First-principles data

When nitrogen substituting for sulfur (N_S) in Mg2ZnSeS2 [Cmc21] is calculated with DD-RSH-CAM, the (3+/0) transition level above the valence band is 0.90 eV, the (3+/0) transition level below the conduction band is 3.79 eV, the (0/-) acceptor level above the valence band is 1.42 eV and the (0/-) acceptor level below the conduction band is 3.27 eV. When the Na2(NH3)2B12H12(0001) surface [P-3m1] (top layer 3 H, then N and 3 H, from the bulk band edges) is calculated with r²SCAN+rVV10, the ionization potential (IP) is 5.63 eV. We ran r²SCAN+rVV10 on the C18H10Cl8CuF4N2S2(001) surface [P-1] (top layer Cl (out of CCl), then H, H (out of CH), CuC (out of CuC2), C (out of CH), N and C, from the bulk band edges) and found that its electron affinity (EA) is 4.81 eV. When the BaGdO2(0001) surface [R-3m] (top layer a half layer of Ba, then O) is calculated with r2SCAN, the site-projected magnetic moment of the outermost Gd atoms is 6.88 μ_B. We ran DD-RSH-CAM on the tin self-interstitial (Sn_i) in Ca6SnO8 [Fm-3m] and found that its (4+/2+) transition level above the valence band is 3.12 eV, its (4+/2+) transition level below the conduction band is 3.42 eV, its (2+/0) transition level above the valence band is 5.29 eV, its (2+/0) transition level below the conduction band is 1.25 eV, its (0/-) acceptor level above the valence band is 5.93 eV and its (0/-) acceptor level below the conduction band is 0.60 eV. We ran r²SCAN+rVV10 with HSE06 band edges on a strontium vacancy (V_Sr) in rock-salt strontium telluride (optimal growth conditions for forming the defect) and found that its defect formation energy E^f for a mid-gap Fermi level is 1.21 eV. When the Tm2Ni2Sn(100) surface [P4/mbm] (top layer Tm, then Ni) is calculated with r2SCAN, the E_surf is 1.46 J/m². When the Li2CdSiO4(120) surface [Pmn21] (top layer Li, then CdO, O and LiO2, from the bulk band edges) is calculated with r2SCAN, the electron affinity (EA) is 2.56 eV. When interstitial H in ZnBeSe2 [I-42d] is calculated with DD-RSH-CAM, the (+/-) transition level above the valence band is 2.01 eV and the (+/-) transition level below the conduction band is 2.04 eV. We ran r²SCAN with HSE06 band edges on interstitial H in rock-salt ScN [Fm-3m] (in the growth that favours it most) and found that its defect formation energy E^f for a mid-gap Fermi level is 1.19 eV. We ran DD-RSH-CAM on sulfur substituting for oxygen (S_O) in brookite titanium dioxide (8c site (0.18, 0.51, 0.35)) (remark: further charges may be stable) and found that its (4+/0) transition level above the valence band is 3.05 eV and its (4+/0) transition level below the conduction band is 1.63 eV. When the (10-10) surface of PbSe [P63mc] (ending in Se over 2 Pb, from the bulk band edges) is calculated with r²SCAN+rVV10, the ionization potential (IP) is 4.68 eV.